Calculated properties

CrMoO₄ in Cmmm was studied in DFT-r2SCAN, where its shear modulus equals 124 GPa and its Young's modulus equals 318 GPa.
Within DFT-PBEsol, magnesium tetraboride in Pnma is found to have a shear modulus of 113 GPa and a Young's modulus of 275 GPa.
KSn₃As₃ in Pnma was studied in r²SCAN+rVV10, where its shear modulus equals 17 GPa and its Young's modulus equals 41 GPa.
Ti₆ZnSn in Pm3̄ was studied in DFT-r2SCAN, where its shear modulus equals 62 GPa and its Young's modulus equals 157 GPa.
Within DFT-r2SCAN, TiCr₂Ni₉ in I4/mmm is found to have a shear modulus of 103 GPa and a Young's modulus of 263 GPa.
Mn₆Co₅Ga in Cmmm was studied in DFT-r2SCAN, where its shear modulus equals 100 GPa and its Young's modulus equals 246 GPa.
Within r²SCAN+rVV10, Cd₂Ge₂AsP₃ in C2 is found to have a shear modulus of 37 GPa and a Young's modulus of 94 GPa.
Within DFT-r2SCAN, pyroxene-type BiGaO₃ is found to have a shear modulus of 44 GPa and a Young's modulus of 114 GPa.